Computed values

At the DFT (PBE) level, rhombohedral RuAgO3 in R-3c shows a largest atomic moment of 1.02 μB, a magnetisation of 0.00 T and a lead of parallel spins over the best other order of -67 meV per magnetic atom.
At the DFT (r2SCAN) level, tetragonal Ni7Co2Ta in P4/nmm (remark: the magnetic order is undecided) shows a largest atomic moment of 2.09 μB, a magnetisation of 0.66 T, a size of the spin polarisation at Fermi level of 58 % and a lead of parallel spins over the best other order of 0.0 meV per magnetic atom.
According to DFT (r2SCAN), rhombohedral FeCdO3 in R3 has a largest atomic moment of 3.75 μB, a magnetisation of 0.21 T and a lead of parallel spins over the best other order of -49 meV per magnetic atom.
At the DFT (r2SCAN) level, tetragonal TaGdKRbO5 in P4/nmm shows a largest atomic moment of 6.91 μB, a magnetisation of 0.55 T and a lead of parallel spins over the best other order of 0.0 meV per magnetic atom.
According to r2SCAN+U, SrLaCuFeO5 in P4mm has a largest atomic moment of 3.69 μB, a magnetisation of 0.00 T and a lead of parallel spins over the best other order of -124 meV per magnetic atom.
At the r2SCAN+U level, orthorhombic VFe3O6 in Pna2_1 shows a largest atomic moment of 3.90 μB and a lead of parallel spins over the best other order of -179 meV per magnetic atom.
At the DFT (r2SCAN) level, ScCrFeSi2 in P42/mmc shows a largest atomic moment of 2.11 μB, a magnetisation of 0.63 T, a size of the spin polarisation at Fermi level of 2 % and a lead of parallel spins over the best other order of 21 meV per magnetic atom.
At the DFT (r2SCAN) level, tetragonal Rh2KTe2 in I4/mmm shows a largest atomic moment of 0.38 μB, a magnetisation of 0.08 T, a size of the spin polarisation at Fermi level of 22 % and a lead of parallel spins over the best other order of 0.0 meV per magnetic atom.